First-principles data

Formula  Case  Theory  Remark  Result
amorphous Ga<sub>2</sub>O<sub>3</sub>  random atom, non-defective  HSE06 ΔSCF on r2SCAN geometries  not checked against measurements; a learned potential made the glass  core-level O 1s binding-energy shift (relative to its element's mean in the defect-free film, mean over the 5 sites where it's bonded to 4 Ga) -0.05 eV
SiH<sub>2</sub>(GeH<sub>3</sub>)-GeH<sub>3</sub> + H<sub>2</sub>O<sub>2</sub> reaction in water (Si–Ge bond oxidation, cluster model of SiGe)  +1 explicit H2O, [etchant] = 1 M, one-step oxidation mechanism  ωB97M-V/C-PCM//B3LYP-D4  this method missed its lab check  Gibbs energy of the reactant complex relative to the separated reactants (25 °C) 39.6 kJ/mol; Gibbs energy of the transition state relative to the separated reactants (Si-O forms, Ge-O forms, Si-Ge breaks and O-O breaks, 25 °C) 148.2 kJ/mol; Gibbs energy of the product complex relative to the separated reactants (25 °C) -389.7 kJ/mol
the intermediate in the aqueous oxidation of the Si-H bond of SiH2(GeH3)-H (a cluster model of SiGe) by peracetic acid with HF  3 further explicit waters, etchant at 1 mol/L, its parts already together, multistep oxidation; at this point: adduct  ωB97M-V/SMD//B3LYP-D4  -  Si-H Wiberg bond order (bond to the leaving group) 0.89; intrinsic atomic orbital charge on the central Si 0.62 e; intrinsic atomic orbital charge on the leaving H -0.18 e; Si-O Wiberg bond order (new bond) 0.29
buckled-dimer Si<sub>0.5</sub>Ge<sub>0.5</sub>(100)p(2×2) surface without adsorbates  surface Si atom (bonded to Si and 2 Ge, and to F of the adsorbate; 0.5 Å below the adsorbate-free surface's top heavy atom; one of 2 alike) beside reacted ClF3 (split into Cl (on Ge) and 3 × F (on Si)), surface concentration Γ = 0.82 nm⁻²  PBEsol ΔSCF on r2SCAN+rVV10 geometries  one random arrangement of the alloy; other products may be lower  core-level Si 2p3/2 binding energy (from the vacuum level of the adsorbate-free surface, calibrated to one measured line) 105.25 eV; core-level Si 2p3/2 binding-energy shift (relative to the substrate's own line) 0.96 eV